At the r2SCAN level, L21 Ru2TaGa shows a sunlight absorbed by an opaque piece of 49 %, a daylight through a 10 nm film of 16 % and a mean interband ε2 from 800 to 2500 nm of 9.5.
According to r2SCAN, AgPtAuO4 (Imma, no. 74) has a sunlight absorbed by an opaque piece of 71 %, a daylight through a 10 nm film of 61 %, a width of hyperbolic range of 0.00 eV and a mean interband ε2 from 800 to 2500 nm of 5.6.
At the r2SCAN level, Ca3Al2Ge3 (Cmcm, no. 63) shows a sunlight absorbed by an opaque piece of 52 %, a daylight through a 10 nm film of 21 %, a width of hyperbolic range of 0.00 eV and a mean interband ε2 from 800 to 2500 nm of 19.
According to r2SCAN, HfTiAs2 (R3m, no. 160) has a sunlight absorbed by an opaque piece of 47 %, a daylight through a 10 nm film of 27 %, a width of hyperbolic range of 0.00 eV and a mean interband ε2 from 800 to 2500 nm of 38.
According to r²SCAN+U, Sr3Fe2TiO9 (P-3m1, no. 164) has a sunlight absorbed by an opaque piece of 72 %, a daylight through a 10 nm film of 75 %, a width of hyperbolic range of 0.00 eV and a mean interband ε2 from 800 to 2500 nm of 8.6.
According to r2SCAN, MnNp2N3 (Immm, no. 71) has a sunlight absorbed by an opaque piece of 59 %, a daylight through a 10 nm film of 43 %, a width of hyperbolic range of 0.00 eV and a mean interband ε2 from 800 to 2500 nm of 17.
At the r2SCAN level, ScPtP (Pnma, no. 62) shows a sunlight absorbed by an opaque piece of 52 %, a daylight through a 10 nm film of 20 %, a width of hyperbolic range of 0.00 eV and a mean interband ε2 from 800 to 2500 nm of 16.
At the r2SCAN level, TiIrAl (P-62m, no. 189) shows a sunlight absorbed by an opaque piece of 45 %, a daylight through a 10 nm film of 15 %, a width of hyperbolic range of 0.00 eV and a mean interband ε2 from 800 to 2500 nm of 22.